Crystal; System; Theory; Remark; log10(reaction probability per collision from the gas) at 300 °C, site blocking by the layer ignored
the reaction IrCl(CO)3* → Ir(CO)3* + Cl* on Si-terminated IrSi(011) (axes b < a < c) precovered with 3.8 N(CH3)2 per nm²; 1.57 nm² cell; harmonic transition-state theory on rev-vdW-DF2; "this method missed its lab check on clean surfaces' barriers; any barrier to entering the layer is left out; may be too fast, as any rise to the separated fragments isn't counted"; 0.0